We ran r²SCAN+rVV10 on wurtzite ZnO ((0001) film at -2% biaxial strain) (remark: not checked against measurements) and found that its c-axis longitudinal speed of sound under open-circuit conditions is 6.92 km s⁻¹.
When Nd-doped wurtzite GaN with Nd on 25% of cation sites (fully relaxed Ga36Nd12N48 supercell, one special quasi-random structure) is calculated with DFT (r2SCAN) (remark: not checked against measurements), the c-axis longitudinal speed of sound under open-circuit conditions is 6.41 km s⁻¹.
We ran r²SCAN+rVV10 on wz-Al0.83Sc0.17N with O impurities on 6.25% of anion lattice sites, compensated by vacancies on 2.08% of cation lattice sites (fully relaxed Al39Sc8N45O3 supercell, one special quasi-random structure) and found that its c-axis longitudinal speed of sound under open-circuit conditions is 9.69 km s⁻¹.
When B-doped wurtzite GaN with B on 12.5% of cation sites (fully relaxed Ga42B6N48 supercell, one special quasi-random structure) is calculated with DFT-LDA (remark: not checked against measurements), the c-axis longitudinal speed of sound under open-circuit conditions is 8.40 km s⁻¹.